crystal & space group & system & method & result \\
\hline
RbKTa$_{2}$Te$_{2}$O$_{12}$ & C222$_{1}$ & - & HSE06 hybrid DFT & calculated band gap E$_{g}$ 3.9 eV \\
Ba$_{2}$Ac$_{2}$GeSe$_{2}$S & Pmma & - & r2SCAN meta-GGA & average volume per atom 34 A^3/atom \\
Zn$_{3}$Si$_{5}$C$_{2}$N$_{6}$ & I-43m & - & r2SCAN meta-GGA & optical dielectric constant calculated with r2SCAN 5.22 \\
ZrCu$_{2}$Si$_{2}$ & I4/mmm & (112) slab & r2SCAN meta-GGA & specific surface energy 1.4 J/m^2 \\
CuIrTe$_{4}$ & P2$_{1}$/c & (001) slab & r2SCAN+rVV10 & work function 4.7 eV \\
CsTiS2 & Immm & - & r2SCAN meta-GGA & average volume per atom 33 A^3/atom \\
Cu$_{2}$Si$_{7}$O$_{15}$ & P2$_{1}$ & - & r2SCAN meta-GGA & magnetic moment 0.0 μB per atom \\
LiSi2P3 & Cmc21 & - & r2SCAN meta-GGA & bulk modulus B 69 GPa \\
NaTbS$_{2}$ & R-3m & (10-14) slab & r2SCAN meta-GGA & specific surface energy 0.5 J/m^2 \\
Al4Sb2Te2Se & Cmc21 & - & HSE06 hybrid DFT & calculated E$_{g}$ (direct) 2.53 eV; calculated band gap including spin-orbit coupling 2.22 eV \\
PdBi$_{3}$ & Im-3 & - & r2SCAN meta-GGA & bulk modulus B 65 GPa \\
SrCa$_{3}$N$_{2}$F$_{2}$ & P2/c & - & HSE06 hybrid DFT & calculated band gap E$_{g}$ 2.9 eV \\